dissociative electron attachment to gas-phase TaF3Cl yielding TaF3⁻ + Cl
functional: B2GP-PLYP-D3(BJ)//ωB97X-D3(BJ)
remark: not checked against measurements
thermodynamic threshold energy at 0 K: 3.40 eV

dissociative electron attachment to gas-phase RuFCl yielding RuCl⁻ + F
functional: B2GP-PLYP-D3(BJ)//ωB97X-D3(BJ)
remark: not checked against measurements
thermodynamic threshold energy at 0 K: 3.43 eV

gas-phase dissociative ionization e⁻ + Ru(Me-amd)(CO)2 → Ru(Me-amd)(CO) + CO⁺ + 2 e⁻, Me-amd: N,N'-dimethylacetamidinato
functional: B2GP-PLYP-D3(BJ)//ωB97X-D3(BJ)
remark: not checked against measurements
thermodynamic threshold energy at 0 K: 16.51 eV

gas-phase dissociative ionization e⁻ + Ir(MeCp)(C4H6) → Ir(C4H6)⁺ + MeCp + 2 e⁻, ligand: butadiene
functional: ωB97M-V//ωB97X-D3(BJ)
remark: not checked against measurements
thermodynamic threshold energy at 0 K: 11.74 eV

the gas-phase dissociative ionization e⁻ + La(SiH3)Cl2 → LaCl2 + SiH3⁺ + 2 e⁻
functional: CCSD(T)//ωB97X-D3(BJ)
remark: not checked against measurements
thermodynamic threshold energy at 0 K: 10.46 eV

gas-phase EI fragmentation pathway AlHCl + e⁻ → AlH + Cl⁺ + 2e⁻
functional: CCSD(T)//ωB97X-D3(BJ)
remark: not checked against measurements
thermodynamic threshold energy at 0 K: 16.49 eV

gas-phase dissociative ionization e⁻ + CF3CH=CF2 → CF3CCF2⁺ (rearranged) + H + 2 e⁻, parent molecule: 1,1,3,3,3-pentafluoropropene
functional: CCSD(T)//ωB97X-D3(BJ)
thermodynamic threshold energy at 0 K: 12.93 eV

gas-phase dissociative ionization e⁻ + Mo(CO)2(CNMe) → Mo(CO)(CNMe) + CO⁺ + 2 e⁻, CNMe: methyl isocyanide
functional: B2GP-PLYP-D3(BJ)//ωB97X-D3(BJ)
remark: not checked against measurements; a ground state's spin is unsure
thermodynamic threshold energy at 0 K: 16.81 eV

gas-phase ion-pair formation e⁻ + GaMe2Br → GaMe2⁺ + Br⁻ + e⁻
functional: r2SCAN-D4//ωB97X-D3(BJ)
remark: not checked against measurements
thermodynamic threshold energy at 0 K: 6.81 eV

EI fragmentation MoF4(OH) + e⁻ → [OH]⁺ + MoF4 + 2e⁻ (gas phase)
functional: PBE0-D3(BJ)//ωB97X-D3(BJ)
remark: not checked against measurements
thermodynamic threshold energy at 0 K: 16.22 eV

the gas-phase dissociative ionization e⁻ + Ni(CO)3(SMe2) → Ni(CO)3⁺ + Me2S + 2 e⁻
functional: r2SCAN-D4//ωB97X-D3(BJ)
remark: not checked against measurements; the double hybrid and the other functionals disagree
thermodynamic threshold energy at 0 K: 9.68 eV

gas-phase electron-impact dissociative ionization e + RuCl2(OH) → RuCl(OH)⁺ + Cl + 2e
functional: PBE0-D3(BJ)//ωB97X-D3(BJ)
remark: not checked against measurements; a ground state's spin is unsure
thermodynamic threshold energy at 0 K: 11.79 eV